clean Ru(0001), reaction [CH3O3S]* + HfCl4 → Cl* + [CH3O3S]HfCl3* at a full inhibitor layer of methanesulfonic acid (bound by MeSO3H → CH3SO3* + ½ H2; 5.7 per nm²), less one molecule per cell,, 1.57 nm² supercell, gas pressure 10 Pa by transition-state theory on optB88-vdW//r²SCAN+rVV10 (remark: not checked against measurements; from a constrained structure, not a true saddle; the product can fall back, so it assumes a further step that takes 1 s; the top may be a constrained point on the way into the layer; with estimated vibrations) -> log10 of the net rate per site in s⁻¹, ignoring competing reactions (150 °C) -1.6, log10 of the net rate per site in s⁻¹, ignoring competing reactions (250 °C) 1.1, log10 of the net rate per site in s⁻¹, ignoring competing reactions (350 °C) 2.5